First-principles data

r2SCAN+rVV10 predicts that MoCl5 adsorbed on bare Cu(100) (coverage 0.99 per nm², intact) has a shortest bond from adsorbate Mo to surface Cu of 2.74 Å, a shortest bond from adsorbate Cl to surface Cu of 2.28 Å and a largest change in Mo-Cl bond length on adsorption of 0.301 Å.